Calculated properties

## InBi<sub>3</sub>Sb<sub>4</sub>O<sub>12</sub> (P1, No. 1)
PBEsol results
remark: doubtful: the cell and its end members may not have kept one structure
energy of mixing from BiSbO3 and InSbO3 in the Pna21 structure: 12.13 meV/atom

## InBiSb<sub>2</sub>O<sub>6</sub> (Pc, No. 7)
PBEsol+D3(BJ) results
remark: doubtful: it includes the strain energy of another functional's geometry
energy of mixing from BiSbO3 and InSbO3 in the Pna21 structure: 24.19 meV/atom